Simulation summary

With r²SCAN+rVV10, we obtain for the etch step (*Ge)GeF3 + HF(g) → *GeH + GeF4(g) (HF breaking the last Ge-Ge back bond; once the site has reacted with 2 HF) on H-terminated Ge(100)-(2×1) (one H per dimer atom) (simulation box with 1.28 nm² in-plane area) (remark: not checked against measurements) an adsorption energy before reaction (negative if bound) of -0.44 eV. With rev-vdW-DF2//r²SCAN+rVV10, we obtain for the reaction Ru(EtCp)2 → C14H17Ru* + H* (dissociative adsorption) on Ru(0001), with a quarter layer of O in hcp hollows (2×2) (1.01 nm² cell) (remark: not checked against measurements) an adsorption energy before reaction (negative if bound) of -1.25 eV, a reaction energy (from the separated reactants to the product) of -0.45 eV and a reaction energy (from the separated reactants to the product, at the best site found) of -0.55 eV. Calculations on the reaction O-MoCl3(OH)* + H2O → O-MoCl2(OH)2* + HCl (co-reactant's ligand exchange; following O-H* + MoCl5 → O-MoCl4* + HCl and then O-MoCl4* + H2O → O-MoCl3(OH)* + HCl; the grafted Mo is bonded to one O of the surface) on α-cristobalite SiO2(101) with 4.9 single silanols per nm² (1.63 nm² cell) with r²SCAN+rVV10 (remark: not checked against measurements) yield an adsorption energy before reaction (negative if bound) of -1.11 eV, a reaction energy (from the separated reactants to the separated products) of 0.21 eV, a reaction energy (from the separated reactants to the separated products, at the best site found) of 0.12 eV, a reaction energy (from the separated reactants to the adsorbed products, before desorption) of -0.35 eV and a desorption energy of the gaseous product of 0.56 eV. Calculations on the reaction N-GaMe2* + NH3 → N-GaMe(NH2)* + CH4 (co-reactant's ligand exchange; following N-H* + GaMe3 → N-GaMe2* + CH4; the grafted Ga is bonded to one N and one NH2 of the surface) on β-Si3N4(0001), surface coverage 6.0 NH2 nm⁻² and 6.0 NH nm⁻² (slab model with a 1.50 nm² lateral cell) with ωB97M-V//r²SCAN+rVV10 with a CCSD(T) cluster correction (remark: not checked against measurements) yield an adsorption energy before reaction (negative if bound) of -0.43 eV, a reaction energy (from the separated reactants to the separated products) of -0.58 eV, a reaction energy (from the separated reactants to the adsorbed products, before desorption) of -0.75 eV and a desorption energy of the gaseous product of 0.17 eV. With ωB97M-V//r²SCAN+rVV10, we obtain for the reaction O-SiH2I* + H2O → O-SiH2(OH)* + HI (co-reactant's ligand exchange; following O-H* + SiH2I2 → O-SiH2I* + HI; the grafted Si is bonded to one O of the surface) on amorphous InGaZnO4 with 6.9 OH per nm² (1.16 nm² cell) (remark: not checked against measurements; one patch of a glass that a learned potential made) an adsorption energy before reaction (negative if bound) of -0.92 eV, a reaction energy (from the separated reactants to the separated products) of 0.00 eV, a reaction energy (from the separated reactants to the separated products, at the best site found) of -0.34 eV, a reaction energy (from the separated reactants to the adsorbed products, before desorption) of -0.54 eV and a desorption energy of the gaseous product of 0.54 eV. With ωB97M-V//r²SCAN+rVV10, we obtain for the ligand transfer F* + Al(CH3)3 → CH3* + AlF(CH3)2, which hands CH3 to the added Al atom (originally bonded to 5 F) on α-AlF3(01-12) + 1 AlF3 (periodic surface cell, 1.92 nm² in area) (remark: not checked against measurements) an adsorption energy before reaction (negative if bound) of -1.88 eV, a reaction energy (from the separated reactants to the separated products) of -0.35 eV, a reaction energy (from the separated reactants to the adsorbed products, before desorption) of -2.46 eV and a desorption energy of the gaseous product of 2.11 eV. Calculations on the reaction SiH4(g) → SiH3* + H* (dissociative adsorption) at the two atoms of one dimer (bare Si and bare Si) on clean, fully strained Si0.25Ge0.75(001)-2×1, lattice-matched in plane to Si (strain −3.0%) (slab model with a 2.36 nm² lateral cell) with r²SCAN+rVV10 (remark: not checked against measurements; one random arrangement of the alloy) yield an adsorption energy before reaction (negative if bound) of -0.36 eV and a reaction energy (from the separated reactants to the product) of -2.19 eV. Calculations on the reaction SiH4(g) + Cl* → H* + SiH3Cl(g) (exchange with a surface group; the two bonds swap partners) at a surface Si atom on chlorine-covered silicon (001)-2×1 surface with its in-plane lattice parameter changed by −3.0% (slab model with a 2.22 nm² lateral cell) with ωB97M-V//r²SCAN+rVV10 with a CCSD(T) cluster correction (remark: not checked against measurements) yield an adsorption energy before reaction (negative if bound) of -0.13 eV, a reaction energy (from the separated reactants to the separated products) of -0.06 eV and a reaction energy (from the separated reactants to the adsorbed products, before desorption) of 0.14 eV.